DFT results

[PBEsol] rhombohedral ordered Mg0.4Zn0.6S (space group R3m), under +1.12% shear between [1-100] and [11-20]: total energy per atom referenced to zero strain = 0.214 meV per atom, tangential stress = 0.299 GPa
[MACE-MPA-0 (machine-learned potential)] tetragonal In2Sc4O (space group I4/mmm) (remark: without LO-TO splitting): ω_max(Γ) = 417 cm⁻¹
[LDA] orthorhombic CdIr2Y2 (space group Immm) (remark: doubtful: it includes the strain energy of another functional's geometry): formation energy per atom = -0.65 eV atom⁻¹
[r2SCAN] cubic Zn2KRbF6 (space group Fm-3m): atomic volume = 13.6 Å³/atom
[HSE06] rhombohedral potassium niobium oxide: theoretical band gap = 3.90 eV
[PET-MAD-S 1.6 (machine-learned potential)] orthorhombic Ge3S2Se (space group Immm): atomic volume = 20.8 Å³/atom
[PBEsol] AgBiSF2 (space group Cmcm): mean clamped-ion dielectric constant = 5.467, directionally averaged long-wavelength refractive index = 2.338
[LAK] rhombohedral CaSrPI (space group R3m): formation energy per atom = -1.67 eV atom⁻¹
[DD-PBE0] rhombohedral ordered Mg0.4Cd0.6Se (space group R-3m): theoretical Eg^dir = 1.414 eV
[PBEsol] rhombohedral InLaS2 (space group R3m): bulk modulus K = 39 GPa
[PBEsol] rhombohedral ordered Sn0.75Si0.25O2 (space group R-3) (remark: doubtful: two programs disagree under PBEsol): average κL at 300 K = 6.716 W m-1 K-1, κL perpendicular to c at 300 K = 6.463 W m-1 K-1, κL along the c axis at 300 K = 7.220 W m-1 K-1, isotropic average of the lattice thermal conductivity tensor at 300 K in the absence of isotopic disorder = 6.839 W m-1 K-1
[HSEsol] orthorhombic Mo4Ti3Ta (space group Pmm2), constrained to the TaW3Mo4 lattice: theoretical band gap = 0.00 eV
[N12] tetragonal Al2AgZr2 (space group P4/mbm): density of states within about 0.2 eV of the Fermi energy = 0.463 states/eV per atom
[r2SCAN] orthorhombic VNbO5 (space group Ama2): longest center-to-vertex distance in the V coordination polyhedron = 1.704 Å
[r2SCAN] AuSnSb (space group F-43m): lowest optical phonon frequency at Γ (imaginary shown as negative) = 75.53 cm⁻¹
[HSE06] trigonal SnGa2Ni2 (space group P-3m1), -4.5% biaxial (0001) strain at constant perpendicular cell length (remark: without LO-TO splitting): ω_max(Γ) = 281 cm⁻¹
[r2SCAN] tetragonal AlGaSrTe4 (space group P4/nbm): atomic volume = 33.6 Å³/atom
[HSE06] tetragonal InPtCa2N (space group P4/mmm): formation energy per atom = -0.48 eV atom⁻¹
[r2SCAN] cubic Ba2MgWO6 (barium magnesium tungstate) (space group Fm-3m), constrained to the Ba2CdWO6 lattice: lowest optical phonon frequency at Γ (imaginary shown as negative) = 98.07 cm⁻¹, mean clamped-ion dielectric constant = 4.123, directionally averaged long-wavelength refractive index = 2.031, birefringence (ne − no) = 0.000
[r2SCAN] tetragonal Ga2InP2As (space group I-4m2): harmonic mean of the directional hole effective masses = 0.174 m₀
[RS-DDH] monoclinic PtHgCl6 (space group C2/m), +3% strain along [001], no Poisson relaxation: theoretical band gap = 3.18 eV
[WC] monoclinic SnSrN2O8 (space group C2/m) (remark: doubtful: it includes the strain energy of another functional's geometry): formation energy per atom = -0.91 eV atom⁻¹
[HISS] triclinic Cd2Hg2Se2TeS (space group P1): atomic volume = 29.2 Å³/atom
[rVV10] monoclinic H4SnP2F2 (space group C2/m), -3% isotropic strain within the (001) plane: atomic volume = 14.2 Å³/atom
[evGW@r2SCAN] tetragonal HgRb2Se2 (space group I4/mmm), constrained to the K2HgSe2 lattice: theoretical band gap = 3.87 eV
[PBEsol] BaInZn2Ge (space group Imm2): bulk modulus K = 54 GPa
[LDA] rhombohedral ordered GaP0.125As0.875 (space group R3m): theoretical Eg^dir = 0.358 eV
[revPBE0] trigonal Mg2CaSb2 (space group P-3m1), uniaxial [11-20] strain of +1.5%: theoretical band gap = 1.85 eV
[MACE-MPA-0 (machine-learned potential)] RbAg2CuS2 (space group I4/mmm): formation energy per atom = -0.35 eV atom⁻¹
[BEEF-vdW] L12 TiNi3 (space group Pm-3m): lowest optical phonon frequency at Γ (imaginary shown as negative) = 194.7 cm⁻¹
[RS-DDH] orthorhombic AuLuOS (space group Cmme): theoretical Eg^dir = 0.976 eV
[PBEsol] orthorhombic NiCoMn2Y2Ge4 (space group C222) (remark: without LO-TO splitting): ω_max(Γ) = 301 cm⁻¹